LuAsS2 in Cm by r2SCAN -> ε(0) 11